Computed values

Ti2Zr4NbHfSi8 in Pm, monoclinic
functional: LAK
remark: doubtful: it includes the strain energy of another functional's geometry
mixing enthalpy with respect to Pm HfZr2TiSi4 and Pm NbZr2TiSi4: -4.751 meV/atom